First-principles data

the reaction CH3O* → CH3* + O* on Mo(321) was studied in harmonic transition-state theory on RPBE//rev-vdW-DF2, where its log10 k_fwd (s⁻¹) at 200 °C equals -0.5, its log10 k_fwd (s⁻¹) at 300 °C equals 1.9, its log10 k_fwd (s⁻¹) at 400 °C equals 3.6 and its log10 of the reverse rate coefficient in s⁻¹ per surface site at 300 °C, for unit coverages of the reacting species equals -9.5.
Within harmonic transition-state theory on optB88-vdW//rev-vdW-DF2, the decomposition of surface-bound CHCC to surface-bound CCC and hydrogen adatom on Ru(10-15) (remark: the same calculation in rev-vdW-DF2 missed its lab check on barriers) is found to have a log10 k_fwd (s⁻¹) at 200 °C of 0.8, a log10 k_fwd (s⁻¹) at 300 °C of 3.0, a log10 k_fwd (s⁻¹) at 400 °C of 4.5 and a log10 of the reverse rate coefficient in s⁻¹ per surface site at 300 °C, for unit coverages of the reacting species of 5.2.